- initially bare amorphous InGaZnO4, then modified (added HBr: 3.4 per nm²), recoil ejection of Br from the surface, kick along the outward normal to the Br atom, which has 1 Br-In bond to the surface and is outermost, 1.16 nm² cell at 0 K, one trajectory after a recoil of 4.614 eV: r2SCAN molecular dynamics (remark: the fragment may still share charge with the slab where its flight was stopped; a learned potential made the glass) kinetic energy of the Br along the normal (at 16.3 fs) 4.10 eV, kinetic energy of the Br along the normal (at 32.8 fs) 3.32 eV, kinetic energy of the Br along the normal (at 50.8 fs) 2.61 eV, kinetic energy of the Br along the normal (at 73.3 fs) 1.96 eV, kinetic energy of the Br along the normal (at 97.3 fs) 1.50 eV, kinetic energy of the Br along the normal (at 124.3 fs) 1.17 eV